Calculated properties

- near-interface V_Ga for SiO2 on polar-face GaN, 1.2-Å depth in GaN relative to interface 2, (000-1) (N-polar) GaN face adjoining SiO2, bonded to 4 N atoms: HSE06 hybrid DFT (remark: one site in one model; one charge is only metastable; includes a wider rearrangement of the stack; not converged with the cell's size; this method missed its lab check) +4/+3 CTL relative to the GaN VBM -0.49 eV, E_C − E_t (+4/+3, GaN) 3.70 eV, +4/+3 trap level above the valence band edge of amorphous SiO2 0.57 eV, thermodynamic transition level (+4/+3), energy below the conduction band minimum of amorphous SiO2 6.90 eV
- diffusion of the interstitial B along the Σ11 (113)[1-10] symmetric tilt grain boundary in L12 Al3Sc: DFT (PBEsol) (remark: not checked against measurements) migration energy barrier in the [1-10] direction 1.68 eV, migration energy barrier in the [33-2] direction 2.43 eV, lowest activation energy for migration along the boundary minus that in the bulk 0.04 eV, migration barrier in the easiest direction minus the bulk's, plus the segregation energy -1.44 eV
- reaction 5 MoH2Cp2(g) + 6 SiH3Cl(g) → Mo5Si3(s) + 10 CpH(g) + 3 SiCl2(g) + 9 H2(g): RPBE//rev-vdW-DF2 (remark: this method missed its lab check, putting depositions too far uphill) electronic contribution to the reaction energy 0.17 eV, free energy change of the reaction at 200 °C, 1 bar of each gas -7.46 eV, free energy change of the reaction at 300 °C, 1 bar of each gas -9.03 eV, free energy change of the reaction at 400 °C, 1 bar of each gas -10.58 eV
- an antiparallel bilayer of WGe2N4 with its upper layer shifted 7/12 of the cell's long diagonal from AbBcBbA AcCbCcA stacking, sites lettered from the bottom, anions in capitals, AbBcBbA BaAcAaB is at 1/3: r2SCAN+rVV10 (remark: not checked against measurements) energy of this stacking minus that of AbBcBbA BaAcAaB stacking 50.68 meV per unit cell, distance from the top atomic plane of the lower layer to the bottom atomic plane of the upper layer 2.999 Å
- amorphous InGaZnO_x (In/Ga/Zn molar ratio 2/3/1), In atom (neighbours O at 2.13, 2.18, 2.22, 2.25 and 2.41 Å; H at 1.90 Å; nearest metal Zn at 3.20 Å; 1.9 Å from the defect) at interstitial H (charge -1; as H on metal; nearest metals In at 1.9 Å, In at 2.0 Å, Ga at 3.0 Å, Ga at 3.2 Å and In at 3.4 Å): r2SCAN meta-GGA (remark: not checked against measurements; a learned potential made the glass; the structure isn't a minimum in HSE06; usually not the lowest form at this charge; without the cell's charged background, about 0.2 eV higher per unit of positive charge; with the core hole its sign may differ) initial-state ΔBE(In 1s) vs. the In mean in the defect-free film 0.25 eV, In 1s binding energy shift in the initial-state approximation, relative to the same atom without the defect -0.14 eV
- reaction Al(C2H5)(acac)* → Al(acac)* + C2H5* on Al-terminated Ni2Al3(10-11), acac: acetylacetonate: RPBE//rev-vdW-DF2 (remark: the saddle has no imaginary mode on a rigid slab) transition-state energy relative to the adsorbed reactant 1.01 eV
- amorphous In-Ga-Zn oxide (In:Ga:Zn = 1:3:2), Zn atom (neighbours O at 1.93, 1.97, 2.04 and 2.16 Å; nearest metal Zn at 2.68 Å; 3.68 Å from the defect) at interstitial H (charge +1; as a hydroxyl; nearest metals Ga at 2.4 Å, In at 2.6 Å, Ga at 2.7 Å, Zn at 2.9 Å and Ga at 3.2 Å): LAK ΔSCF on r2SCAN geometries (remark: not checked against measurements; a learned potential made the glass; without the cell's charged background, about 0.2 eV higher per unit of positive charge) E_B(Zn 2p) − ⟨E_B(Zn 2p, defect-free film)⟩ 0.24 eV
- silicon (Si) (Fd-3m, No. 227), Nb_Si at the perfect screw dislocation, Burgers vector 1/2⟨110⟩, line along ⟨110⟩, core structure: glide set, reconstructed with a double period, one defect per 15.4 Å of line: r2SCAN meta-GGA (remark: not checked against measurements) charge transition level ε(+1/0) in the bulk, relative to the VBM 0.21 eV, charge transition level ε(0/-1) in the bulk, relative to the VBM 0.39 eV
- α-Al2O3 (R-3c), Ca on Al's site next to La on Al's site, in its lowest form at each charge: HSE06 hybrid DFT (remark: the supercell may bias an open shell's anisotropy; not checked against measurements) (0/-1) charge transition level above the VBM at -1.5% hydrostatic volume change 1.574 eV, (0/-1) charge transition level above the VBM at +1.5% hydrostatic volume change 1.526 eV, (0/-1) charge transition level above the VBM at -2% biaxial strain in the (001) plane 1.612 eV, (0/-1) charge transition level above the VBM at +2% biaxial strain in the (001) plane 1.281 eV, (0/-1) charge transition level above the VBM at -1% strain under uniaxial stress along [100], most favorable defect orientation 1.576 eV, (0/-1) charge transition level above the VBM at +1% strain under uniaxial stress along [100], most favorable defect orientation 1.527 eV
- gas-phase ion-pair formation e⁻ + CrO2H(NMe2) → Cr(O)H(NMe2)⁺ + O⁻ + e⁻: CCSD(T)//ωB97X-D3(BJ) (remark: not checked against measurements; some of this molecule's thresholds have a large triples correction) reaction threshold energy from thermochemistry at 0 K 12.65 eV
- gaseous HfCp2(OH), name: bis(cyclopentadienyl)(hydroxo)hafnium: G0W0@ωB97X-D3(BJ)//ωB97X-D3(BJ) (remark: not checked against measurements) binding energy of the occupied level numbered 19 from the HOMO, degenerate sets counted once 39.3 eV
- Al(CH3)2Cp adsorbed on Al/Ru-terminated RuAl(110): optB88-vdW//rev-vdW-DF2 (remark: the same calculation in rev-vdW-DF2 missed its lab check on binding energies; an adsorbate's ring lies on the surface, and has nearly left its metal; some starts fell apart, so it may be short-lived) harmonic ΔG_ads at 200 °C, 10 Pa -1.27 eV, harmonic ΔG_ads at 300 °C, 10 Pa -0.93 eV, harmonic ΔG_ads at 400 °C, 10 Pa -0.60 eV